{"compound": "GaN in the flat-layer P6_3/mmc-type hexagonal structure (planarity imposed), with Mg on 25% and W on 8.33% of cation sites", "system": "0 GPa, Ga32Mg12W4N48 quasirandom supercell, single configuration", "method": "HSE06 on r2SCAN+rVV10 geometries", "remark": "this method missed its lab check", "calculated band gap (counting any defect levels) [eV]": 0.9}